Calculated properties

We ran LC-ωPBE + transition-state theory with a kT/h prefactor on a Si DB backed by three N atoms near the interface of Si3N4 with the polar faces of Al0.25Ga0.75N (5.1 Å into the amorphous Si3N4 from interface 2, the N face, (000-1), of Al0.25Ga0.75N against Si3N4, total charge 0, reaction: Si• + HF → Si-F + H) (remark: one path at one site in one model; a higher saddle may be missing; more than one step, with one saddle converged; not checked against measurements) and found that its log10 of the zero-point-corrected reverse rate per second (at 125 °C) is 1.8 and its log10 of the zero-point-corrected reverse rate per second (at 400 °C) is 6.6.